Computed values

We ran r2SCAN+rVV10 on a film of Bi2Se3 (0001) on In2Si2O7 (010) and found that its work of separation is 0.489 J/m², its shortest distance across is 2.75 Å and its interface dipole is -0.880 eV.
When ZrMo2 (110)/MgTe2O5 (001) is calculated with r2SCAN+rVV10 with HSE06 band edges (remark: this method failed a lab check: a barrier's change between two metals on one substrate), the electron barrier is 1.51 eV and the hole barrier is 1.76 eV.
When MoSi [No. 198] is calculated with DFT (r2SCAN), the formation energy is -0.32 eV per atom.
We ran r2SCAN+rVV10 on a film of Pd (110) on CuCl (110) (remark: this method failed a lab check: work of separation) and found that its work of separation is 1.64 J/m².
We ran r2SCAN+rVV10 with HSE06 band edges on Al (111)/Sr3GaN3 (0001) (remark: this method failed a lab check: a barrier's change between two metals on one substrate) and found that its electron barrier is -0.358 eV and its hole barrier is 1.78 eV.
When a film of tetragonal PbTiO3 (100) on Na2S (111) is calculated with r2SCAN+rVV10, the work of separation is 1.02 J/m², the shortest distance across is 2.27 Å and the interface dipole is 1.23 eV.
We ran r2SCAN+rVV10 on NiAl(110) on Ti-ended Ti2AlN(0001) (211 MAX structure) and found that its work of separation is 4.40 J/m², its work of adhesion (at most twice the metal's surface energy) is 4.00 J/m², its contact angle is 0 degrees and its spacing is 2.16 Å.
We ran r2SCAN+rVV10 with HSE06 band edges on a HgCdO2 (010)/TiO2 (110) (P4_2/mnm) heterostructure, fit 2 and found that its valence offset (film less substrate) is 0.451 eV and its conduction offset (film less substrate) is -1.07 eV.
We ran r2SCAN+rVV10 on a film of RuAs2 (001) on rhombohedral MoS2 (0001) and found that its work of separation is 0.741 J/m², its shortest distance across is 2.48 Å and its interface dipole is -0.455 eV.
We ran r2SCAN+rVV10 on W(110) on ZrN(001) (rock salt structure) and found that its work of separation is 3.39 J/m², its work of adhesion (at most twice the metal's surface energy) is 3.39 J/m², its contact angle is 97.7 degrees and its spacing is 2.36 Å.
We ran r2SCAN+rVV10 with HSE06 band edges on Bi2Se3 on In2Se3-oct and found that its electron barrier from the lower sheet into the upper is -0.181 eV.
We ran r2SCAN+rVV10 with HSE06 band edges on an AcOCl (001)/hexagonal MoTe2 (0001) heterostructure and found that its valence offset (film less substrate) is -2.65 eV and its conduction offset (film less substrate) is 1.83 eV.
When a film of Pd (100) on GeSe (100) is calculated with r2SCAN+rVV10, the shortest distance across is 2.33 Å and the interface dipole is 0.959 eV.
We ran r2SCAN+rVV10 with HSE06 band edges on an YOF (0001)/MoSe2 (0001) heterostructure and found that its valence offset (film less substrate) is -2.16 eV and its conduction offset (film less substrate) is 3.10 eV.
Measurements on Bi on GaAs find a Schottky barrier for electrons of 0.9 eV (300 K, n-type; average where reported values spread) and a Schottky barrier for holes of 0.61 eV (p-type, I-V). When the GaAs (110)–Bi interface is calculated with r2SCAN with HSE06 band edges (remark: this method failed a lab check: a barrier's change between two contacts on one III–V crystal; this method failed a lab check: a barrier's change between two nitrides or other such compounds on Si or Ge), the electron barrier is 0.737 eV and the hole barrier is 0.489 eV.
When Pmmn Ag3Sn(001) on Fm-3m TiC(100) is calculated with r2SCAN+rVV10, the work of separation is 1.67 J/m², the shortest distance across is 2.26 Å and the contact potential is -0.180 eV.
We ran r2SCAN+rVV10 on a film of Au (111) on Bi2Te3 (0001) (remark: this method failed a lab check: work of separation) and found that its work of separation is 0.731 J/m².
We ran r2SCAN+rVV10 on P6422 TaSi2(10-10) on I-42d SiO2(001) and found that its shortest distance across is 1.87 Å.
When the InPSb (Sb fraction 0.875)–InSb heterointerface, strained to InSb (001) is calculated with HSE06 with spin–orbit coupling (remark: a layer has next to no gap), the electron barrier from the first layer into the second is 0.124 eV, the hole barrier from the first layer into the second is -0.00756 eV, the calculated first layer's gap is -0.0393 eV and the calculated second layer's gap is 0.0771 eV.
When TmTl (111)/Cu2CdGeTe4 (001) is calculated with r2SCAN+rVV10 with HSE06 band edges (remark: this method failed a lab check: a barrier's change between two metals on one substrate; 4f levels left out), the electron barrier is 0.398 eV and the hole barrier is 0.127 eV.
When Sn4GeTe4Se [R3m] is calculated with HSE06 with spin-orbit coupling where it matters, at 300 K, the density-of-states mass of the electrons in HSE06 is 0.37 mₑ.
We ran HSE06 with r2SCAN's spin-orbit shift on 1L-PtTeSe/1L-InSe and found that its calculated lower sheet's gap is 2.39 eV and its calculated upper sheet's gap is 1.13 eV.
When a film of TiN (100) on BaZnF4 (110), fit 2 is calculated with r2SCAN+rVV10, the shortest distance across is 1.97 Å and the interface dipole is -0.245 eV.
We ran r2SCAN+rVV10 on a film of SrPd5 (11-21) on Nb6C5 (11-1) and found that its work of separation is 3.82 J/m², its shortest distance across is 2.08 Å and its contact potential is 0.449 eV.